{"formula": "GaTeCl", "case": "tin atom occupying a gallium lattice site in a sheet, 1 in 12", "xc": "AM05", "electron affinity [eV]": 5.08}
{"formula": "silicon dioxide (SiO2)", "sg": "Cc, no. 9", "case": "(010) surface, 8.8 Å film", "xc": "PBE", "electron affinity [eV]": 4.99, "experimental value": "SiO2 (phase not stated): electron affinity 0.9 eV"}
{"formula": "W3Se5S", "case": "atomically thin sheet", "xc": "LDA", "remark": "doubtful", "electron affinity [eV]": 3.69}
{"formula": "Tl2O", "case": "neutral O vacancy in a sheet, 36-atom cell", "xc": "r²SCAN+D3(BJ)-ATM", "electron affinity [eV]": 3.75}
{"formula": "t-hafnia", "case": "(101) surface, 11.9 Å film", "xc": "PBE", "electron affinity [eV]": 2.63, "experimental value": "HfO2 (phase not stated): electron affinity 2.7 eV"}
{"formula": "PtBiTe", "sg": "P213", "case": "(001) surface, 6.8 Å film", "xc": "PBEsol", "electron affinity [eV]": 4.28}
{"formula": "Al4GaAs5", "sg": "I-4, no. 82", "case": "(100) surface, 4.5 Å film", "xc": "PBEsol", "electron affinity [eV]": 4.61}
{"formula": "diamond cubic silicon", "case": "(001) surface, 8.2 Å film, hydrogen-capped", "xc": "HSE06", "electron affinity [eV]": 3.41}